{"compound": "fcc Cu Σ3(112)[1-10] symmetrical tilt grain boundary with W solute", "system": "area per solute atom of 0.63 nm²", "method": "r²SCAN", "remark": "not checked against measurements", "solute segregation energy at the as-cleaved fracture surface, no redistribution to more stable sites, relative to a substitutional site in bulk Cu (negative means attraction to the surface) [eV]": 0.61}